First-principles data

[r2SCAN+D3(BJ)+SOC] Hg3Se4Sn (Pmn21) (remark: doubtful): hole effective mass (harmonic mean over directions) = 0.766 m_e